formula  system  functional  remark  dissociation energy (T = 0 K) [eV]
the gas-phase dissociation LaOBr⁻ → LaBr⁻ + O  -  ωB97M-V//ωB97X-D3(BJ)  not checked against measurements  7.67
TaO2⁺ + Cl dissociation pathway of isolated TaO2Cl⁺  -  ωB97M-V//ωB97X-D3(BJ)  not checked against measurements  2.76
gas-phase dissociation InCl(OiPr)⁻ → In(OiPr)⁻ + Cl  -  ωB97M-V//ωB97X-D3(BJ)  not checked against measurements  4.88
gas-phase dissociation MoOCl(NMe2)⁻ → MoCl(NMe2) + O⁻  -  ωB97M-V//ωB97X-D3(BJ)  not checked against measurements  6.42
the gas-phase dissociation furan⁺ → C4H3O (SMILES [c]1ccoc1) + H⁺  -  ωB97M-V//ωB97X-D3(BJ)  not checked against measurements  9.92
ReO2H⁻ + O dissociation channel of isolated ReO3H⁻  -  ωB97M-V//ωB97X-D3(BJ)  not checked against measurements  5.70
unimolecular decomposition of isolated CF3CHFCHF2⁺ to F and a rearranged CHF2CHCF3⁺ ion  parent molecule: 1,1,1,2,3,3-hexafluoropropane  ωB97M-V//ωB97X-D3(BJ)  not checked against measurements  1.95
the gas-phase dissociation tBuSH⁺ → CH3C(CH2)(CH3)SH⁺ (rearranged) + H  parent molecule: tert-butanethiol  ωB97M-V//ωB97X-D3(BJ)  not checked against measurements  1.49